Computed values

monoclinic H$_6$Li$_2$OS$_3$ (space group Cm); r²SCAN (remark: doubtful: it includes the strain energy of another functional's geometry); alloy formation enthalpy from the C2/m parent compounds LiH$_3$O$_2$ and LiH$_3$S$_2$ 59.14 meV/atom
orthorhombic H$_6$Li$_2$O$_3$S (space group Amm2); r2SCAN+D3(BJ) (remark: doubtful: the cell and its end members may not have kept one structure); alloy formation enthalpy from the C2/m parent compounds LiH$_3$O$_2$ and LiH$_3$S$_2$ 9.101 meV/atom
LiH3SO (space group C2/m); r2SCAN-L (remark: doubtful: it includes the strain energy of another functional's geometry); alloy formation enthalpy from the C2/m parent compounds LiH$_3$O$_2$ and LiH$_3$S$_2$ 71.26 meV/atom